First-principles data

Ca2HfO4 (space group Pbam) was studied in r²SCAN, where its density equals 5.84 g/cc, its energy above the convex hull of competing phases equals 3 meV atom⁻¹ and its atomisation energy per atom equals 6.65 eV/atom.
Within r²SCAN, Sr2CrZn2As2O2 (space group I4/mmm, no. 139) is found to have an enthalpy of formation of -1.6 eV/atom.